Computed values

Q: What does PBEsol on HSE06 geometries give for Fe on Ga's site next to Li on Ga's site in wurtzite GaN [P63mc] (charge -2, spin 5/2, about Cs symmetry, nucleus: Ga with 4 N at 1.93 to 1.96 Å, 3.18 Å from the atom with the most spin, mean of 2 alike) (remark: the isotropic part lacks core polarization)?
A: The isotropic hyperfine parameter a(⁶⁹Ga) is 10.3 MHz and the anisotropic part (A∥ − a_iso)/2 of the ⁶⁹Ga hyperfine interaction is 0.94 MHz.